Q: What does transition-state theory on HSE06-D3(BJ)//r2SCAN+rVV10 give for MoF6 adsorbed on a-HfO2 surface covered with fluorine at 6.7 atoms/nm² (supercell area of 1.19 nm²) (remark: not checked against measurements; includes a rearrangement of the surface; one patch of a glass that a learned potential made; the slab has a lower form)?
A: The Arrhenius activation energy of molecular desorption (250 °C) is 1.38 eV, the log10 of the rate constant of molecular desorption in s⁻¹ (150 °C) is 1.5, the log10 of the rate constant of molecular desorption in s⁻¹ (250 °C) is 4.7, the log10 of the rate constant of molecular desorption in s⁻¹ (350 °C) is 6.8 and the log10 of the rate constant of molecular desorption in s⁻¹ (450 °C) is 8.3.

Q: What does transition-state theory on r2SCAN+rVV10 give for RuO4 adsorbed on a full inhibitor layer of 3-hexyne (bound by hexyne → C6H9* + ½ H2; 3.2 per nm²), less one molecule per cell, on clean (0001) facet of Ru (supercell area of 1.57 nm²) (remark: not checked against measurements; with estimated vibrations)?
A: The Arrhenius activation energy of molecular desorption (250 °C) is 4.01 eV, the log10 of the prefactor of molecular desorption in s⁻¹ (250 °C) is 17.7, the log10 of the rate constant of molecular desorption in s⁻¹ (150 °C) is -30.0, the log10 of the rate constant of molecular desorption in s⁻¹ (250 °C) is -20.9 and the log10 of the rate constant of molecular desorption in s⁻¹ (350 °C) is -14.7.

Task: estimate the transition-state theory on HSE06-D3(BJ)//r2SCAN+rVV10 result for tricarbonyl(trimethylenemethane)ruthenium adsorbed on a full inhibitor layer of butyltrihydroxysilane (bound by Si(nBu)(OH)3 + H* → SiC4H11O2* + H2O; 2.8 per nm²) on a-SiO2 (4.1 OH/nm²) (supercell area of 1.45 nm²) (remark: not checked against measurements; one patch of a glass that a learned potential made; the slab has a lower form; with estimated vibrations).
Answer: Arrhenius activation energy of molecular desorption (250 °C) 0.56 eV, log10 of the rate constant of molecular desorption in s⁻¹ (150 °C) 10.9, log10 of the rate constant of molecular desorption in s⁻¹ (250 °C) 12.2 and log10 of the rate constant of molecular desorption in s⁻¹ (350 °C) 13.0

Q: What does transition-state theory on rev-vdW-DF2//r2SCAN+rVV10 give for MoOCl4 adsorbed on a full inhibitor layer of trimethoxy(propyl)silane (bound by Si(nPr)(OMe)3 → SiC5H13O2* + CH2O* + ½ H2; 2.0 per nm²), less one molecule per cell, on bare W(110) (1.48 nm² cell) (remark: not checked against measurements; the reference layer relaxed to a lower form; with estimated vibrations)?
A: The Arrhenius activation energy of molecular desorption (400 °C) is 5.72 eV, the log10 of the rate constant of molecular desorption in s⁻¹ (250 °C) is -37.2, the log10 of the rate constant of molecular desorption in s⁻¹ (400 °C) is -24.9 and the log10 of the rate constant of molecular desorption in s⁻¹ (550 °C) is -17.1.

Q: What does transition-state theory on ωB97M-V//r2SCAN+rVV10 give for 1,3-dimethylimidazol-2-ylidene adsorbed on a-Si3N4 slab terminated by NH2 (4.3 nm⁻²) and NH (4.3 nm⁻²) (supercell area of 1.16 nm²) (remark: not checked against measurements; one patch of a glass that a learned potential made; the slab has a lower form)?
A: The Arrhenius activation energy of molecular desorption (250 °C) is 0.90 eV, the log10 of the rate constant of molecular desorption in s⁻¹ (150 °C) is 5.6, the log10 of the rate constant of molecular desorption in s⁻¹ (250 °C) is 7.7, the log10 of the rate constant of molecular desorption in s⁻¹ (350 °C) is 9.1 and the log10 of the rate constant of molecular desorption in s⁻¹ (450 °C) is 10.0.

Q: What does transition-state theory on optB88-vdW//r2SCAN+rVV10 give for RuO4 adsorbed on a full inhibitor layer of pyrrole (bound by pyrrole → C4H4N* + ½ H2; 4.0 per nm²) on clean (111) facet of Cu (supercell area of 1.48 nm²) (remark: not checked against measurements; with estimated vibrations)?
A: The Arrhenius activation energy of molecular desorption (250 °C) is 2.50 eV, the log10 of the rate constant of molecular desorption in s⁻¹ (150 °C) is -12.8, the log10 of the rate constant of molecular desorption in s⁻¹ (250 °C) is -7.1 and the log10 of the rate constant of molecular desorption in s⁻¹ (350 °C) is -3.2.

Q: What does transition-state theory on HSE06-D3(BJ)//r2SCAN+rVV10 give for tricarbonyl(trimethylenemethane)ruthenium adsorbed on a-Al2O3 (7.2 OH/nm²) (supercell area of 1.11 nm²) (remark: not checked against measurements; one patch of a glass that a learned potential made; the slab has a lower form)?
A: The Arrhenius activation energy of molecular desorption (250 °C) is 0.72 eV, the log10 of the rate constant of molecular desorption in s⁻¹ (150 °C) is 8.8, the log10 of the rate constant of molecular desorption in s⁻¹ (250 °C) is 10.4, the log10 of the rate constant of molecular desorption in s⁻¹ (350 °C) is 11.5 and the log10 of the rate constant of molecular desorption in s⁻¹ (450 °C) is 12.3.

Q: What does transition-state theory on rev-vdW-DF2//r2SCAN+rVV10 give for RuO4 adsorbed on a full inhibitor layer of thiophene (bound by thiophene → C4H3S* + ½ H2; 3.9 per nm²), less one molecule per cell, on bare (100) face of TiN (supercell area of 1.78 nm²) (remark: not checked against measurements; its electronic state is in doubt; with estimated vibrations)?
A: The Arrhenius activation energy of molecular desorption (250 °C) is 3.97 eV, the log10 of the rate constant of molecular desorption in s⁻¹ (150 °C) is -29.5, the log10 of the rate constant of molecular desorption in s⁻¹ (250 °C) is -20.4 and the log10 of the rate constant of molecular desorption in s⁻¹ (350 °C) is -14.3.

Q: What does transition-state theory on ωB97M-V//r2SCAN+rVV10 give for HfCl4 adsorbed on a full inhibitor layer of aniline (bound by aniline + OH* → C6H6N* + H2O; 2.3 per nm²), less one molecule per cell, on hydroxylated m-ZrO2(-111) surface (4.5 bridging OH/nm²) (supercell area of 1.33 nm²) (remark: not checked against measurements; with estimated vibrations)?
A: The Arrhenius activation energy of molecular desorption (250 °C) is 3.07 eV, the log10 of the rate constant of molecular desorption in s⁻¹ (150 °C) is -19.3, the log10 of the rate constant of molecular desorption in s⁻¹ (250 °C) is -12.3 and the log10 of the rate constant of molecular desorption in s⁻¹ (350 °C) is -7.6.

Q: What does transition-state theory on optB88-vdW//r2SCAN+rVV10 give for MoCl5 adsorbed on a full inhibitor layer of 1-hexyne (bound by BuCCH → C6H9* + ½ H2; 5.9 per nm²) on clean (110) facet of Mo (supercell area of 1.54 nm²) (remark: not checked against measurements; the adsorbed precursor is ionized, so this holds only at about one per cell; with estimated vibrations)?
A: The Arrhenius activation energy of molecular desorption (400 °C) is 1.00 eV, the log10 of the rate constant of molecular desorption in s⁻¹ (250 °C) is 7.1, the log10 of the rate constant of molecular desorption in s⁻¹ (400 °C) is 9.3 and the log10 of the rate constant of molecular desorption in s⁻¹ (550 °C) is 10.7.

Task: estimate the transition-state theory on HSE06-D3(BJ)//r2SCAN+rVV10 result for MoOF4 adsorbed on amorphous MoO3 with 4.1 × 10¹⁴ OH/cm² (model of Mo native oxide) (supercell area of 1.46 nm²) (remark: not checked against measurements; one patch of a glass that a learned potential made).
Answer: Arrhenius activation energy of molecular desorption (250 °C) 0.74 eV, log10 of the rate constant of molecular desorption in s⁻¹ (150 °C) 8.0, log10 of the rate constant of molecular desorption in s⁻¹ (250 °C) 9.7, log10 of the rate constant of molecular desorption in s⁻¹ (350 °C) 10.9 and log10 of the rate constant of molecular desorption in s⁻¹ (450 °C) 11.7

Task: estimate the transition-state theory on rev-vdW-DF2//r2SCAN+rVV10 result for MoO2Cl2 adsorbed on a full inhibitor layer of ethanol (bound by EtOH + OH* → C2H5O* + H2O; 4.1 per nm²) on amorphous TiO2 with 4.1 OH per nm² (1.46 nm² cell) (remark: not checked against measurements; one patch of a glass that a learned potential made; with estimated vibrations).
Answer: Arrhenius activation energy of molecular desorption (400 °C) 0.85 eV, log10 of the rate constant of molecular desorption in s⁻¹ (250 °C) 9.7, log10 of the rate constant of molecular desorption in s⁻¹ (400 °C) 11.5 and log10 of the rate constant of molecular desorption in s⁻¹ (550 °C) 12.7

Task: estimate the transition-state theory on r2SCAN+rVV10 result for PH3 adsorbed on bare Si(100) slab with buckled Si–Si dimers in p(2×2) periodicity (supercell area of 1.18 nm²).
Answer: Arrhenius activation energy of molecular desorption (250 °C) 1.16 eV, log10 of the prefactor of molecular desorption in s⁻¹ (250 °C) 15.6, log10 of the rate constant of molecular desorption in s⁻¹ (150 °C) 1.8, log10 of the rate constant of molecular desorption in s⁻¹ (250 °C) 4.4, log10 of the rate constant of molecular desorption in s⁻¹ (350 °C) 6.2 and log10 of the rate constant of molecular desorption in s⁻¹ (450 °C) 7.5